Computed values

D022 VAl₃, Ta_Al (site 2 of 2), 1 out of 27 | WC | DOS within ~0.4 eV of E_F 0.433 states/eV per atom
MgInAl [I4mm] | N12-SX | DOS within ~0.4 eV of E_F 0.377 states/eV per atom
ZnPbS₂ [P4/mmm] | r2SCAN | DOS within ~0.4 eV of E_F 0.175 states/eV per atom | excess enthalpy over a mechanical mixture of Fm3̄m PbS and Fm3̄m ZnS 235.8 meV per atom
CaRuCoSi₂ [I4̄m2], neutral Coᵢ, calculated in a cell of 25 atoms | HSE06 | DOS within ~0.4 eV of E_F 0.374 states/eV per atom
Mg₃Ir₂CuIn₃ [P6̄2m], Ca_Mg, 1 out of 9 | TM | DOS within ~0.4 eV of E_F 0.421 states/eV per atom
Mo₅Cr₄ [I4/mmm], neutral Vac_Cr, calculated in a cell of 27 atoms | LDA (remark: doubtful) | DOS within ~0.4 eV of E_F 0.850 states/eV per atom
V₃CoGaSe₈ [R3m], neutral Va_V, calculated in a cell of 26 atoms | PBEsol | DOS within ~0.4 eV of E_F 0.528 states/eV per atom | spin polarization near E_F -10.04 % | total magnetization of the cell 3.143 Bohr magnetons | largest single-site spin moment (m_max) 0.663 Bohr magnetons
Mg₂Y [I4₁/amd], Zr_Y, 1 out of 8 | r2SCAN+SOC | DOS within ~0.4 eV of E_F 0.864 states/eV per atom
In₅N₄P [Cm], O_N (site 4 of 4), 1 out of 12 | r2SCAN | DOS within ~0.4 eV of E_F 0.092 states/eV per atom
Rb₂LiCdF₆ [Fm3̄m], Mg_Li, 1 out of 4 | LDA | DOS within ~0.4 eV of E_F 0.688 states/eV per atom
Mg₄Ir₂GeSi [P6̄m2] | rev-vdW-DF2 | DOS within ~0.4 eV of E_F 0.254 states/eV per atom
LaPtGeN [P4/nmm] | PBEsol | DOS within ~0.4 eV of E_F 0.356 states/eV per atom
La₂Ir₃PdAl₄ [P4̄m2], neutral Al_Pd, calculated in a cell of 40 atoms | rev-vdW-DF2 | DOS within ~0.4 eV of E_F 0.650 states/eV per atom
Hf4O [C2/c], Zr substituting for Hf (14-fold site), 1 in 24 | HSE06 | DOS within ~0.4 eV of E_F 0.405 states/eV per atom
TaNb₃Ni₈Cu₄ [Fmm2] | PBEsol | DOS within ~0.4 eV of E_F 0.621 states/eV per atom | excess enthalpy over a mechanical mixture of Pmmn NbNi₂Cu and Pmmn TaNi₂Cu 0.018 meV per atom
Ca2LaCu4Ga2 [C2/m], neutral Ga vacancy, 27-atom cell | vdW-DF | DOS within ~0.4 eV of E_F 0.611 states/eV per atom
Y2Co2IrRh [C2/m] | PBEsol (remark: not the ground state) | DOS within ~0.4 eV of E_F 1.024 states/eV per atom | spin polarization near E_F -24.82 % | arithmetic mean of the Voigt and Reuss shear moduli 57.55 GPa | modulus of elasticity (Hill average) 153.5 GPa | Γ-point frequency of the computational cell's topmost phonon branch 261.3 1/cm | largest single-site spin moment (m_max) 0.751 Bohr magnetons
Ag₃Al [P4/mmm], neutral Vac_Ag (site 3 of 4), calculated in a cell of 32 atoms | PBEsol | DOS within ~0.4 eV of E_F 0.278 states/eV per atom
Ti4Ni2O [Fd-3m], S substituting for O, 1 in 4 | r2SCAN | DOS within ~0.4 eV of E_F 0.803 states/eV per atom | spin polarization near E_F 25.24 % | largest single-site spin moment (m_max) 0.486 Bohr magnetons
TiMoCN [P6₃mc], S_N, 1 out of 8 | HSE06 | DOS within ~0.4 eV of E_F 0.220 states/eV per atom | spin polarization near E_F 11.12 % | total magnetization of the cell 9.253 Bohr magnetons | largest single-site spin moment (m_max) 0.566 Bohr magnetons
ScCu₂Al₃ [P6/mmm] | PBEsol | DOS within ~0.4 eV of E_F 0.308 states/eV per atom | arithmetic mean of the Voigt and Reuss shear moduli 77.65 GPa | modulus of elasticity (Hill average) 188.5 GPa | second-order elastic constant C11 198.0 GPa | second-order elastic constant C12 50.71 GPa | second-order elastic constant C13 65.24 GPa
Ti₂TaC₂N [P3̄m1], neutral Vac_Ta, calculated in a cell of 24 atoms | PBEsol | DOS within ~0.4 eV of E_F 0.234 states/eV per atom
BaPtAuAs₂ [Cmme], Rb_Ba, 1 out of 6 | OFR2 | DOS within ~0.4 eV of E_F 0.333 states/eV per atom
La3CoGa3Ge2 [P31m], neutral Ga-on-La antisite, 27-atom cell | HSE06 | DOS within ~0.4 eV of E_F 0.326 states/eV per atom | spin polarization near E_F 16.92 % | total magnetization of the cell 3.002 Bohr magnetons | largest single-site spin moment (m_max) 1.730 Bohr magnetons